DFT results

monoclinic Ag [C2/m, no. 12], biaxial ε_∥ = -2.4%, (001) plane by LDA → density of states within about 0.2 eV of the Fermi level 0.253 states/eV per atom, mean Fermi velocity 14.53 10⁵ m/s, energy relative to the unstrained cell 7.507 meV/atom, mean in-plane stress, positive in tension -3.227 GPa
La2NiTiO6 [P4/mmm] by PBEsol → density of states within about 0.2 eV of the Fermi level 0.188 states/eV per atom, spin polarisation near the Fermi level 5.97 %
tetragonal Cd1 Hf1 O2 Se1 [P4/mmm, no. 123] by PBE → density of states within about 0.2 eV of the Fermi level 0.225 states/eV per atom
B2 TiCo [Pm-3m] by PBE → density of states within about 0.2 eV of the Fermi level 0.954 states/eV per atom, mean Fermi velocity 3.368 10⁵ m/s, spin polarisation near the Fermi level 36.28 %, largest spin moment on one atom 0.912 μB
hexagonal ordered CuTe0.5Se0.5 [P-6m2, no. 187] by AM05 → density of states within about 0.2 eV of the Fermi level 0.542 states/eV per atom, mean Fermi velocity 6.450 10⁵ m/s
rhombohedral As2 In4 N1 P1 [R3m, no. 160] by LDA → density of states within about 0.2 eV of the Fermi level 0.093 states/eV per atom
tetragonal Nb1 O6 Pb2 Ru1 [P4/mmm, no. 123] by PBEsol → density of states within about 0.2 eV of the Fermi level 0.308 states/eV per atom, spin polarisation near the Fermi level -37.93 %, largest spin moment on one atom 0.773 μB
hexagonal Se1 Te1 Zr1 [P-6m2, no. 187], at the lattice parameters of MoSeTe by PBE+D3(BJ) → density of states within about 0.2 eV of the Fermi level 0.770 states/eV per atom, elastic constant C11 61.35 GPa, elastic constant C12 92.97 GPa, elastic constant C13 62.69 GPa, elastic constant C33 141.0 GPa, elastic constant C44 23.05 GPa
trigonal Mo1 S1 Se3 Ta1 [P3m1, no. 156], biaxial ε_∥ = -1%, (0001) plane by LDA → density of states within about 0.2 eV of the Fermi level 0.445 states/eV per atom
trigonal C4 Si3 Ta1 [P3m1, no. 156] by r2SCAN+SOC → density of states within about 0.2 eV of the Fermi level 0.281 states/eV per atom
tetragonal C1 Ca2 La1 P1 [P4mm, no. 99] by LDA → density of states within about 0.2 eV of the Fermi level 0.093 states/eV per atom
Sr2TiTaO6 [P4/mmm] by vdW-DF-cx → density of states within about 0.2 eV of the Fermi level 0.198 states/eV per atom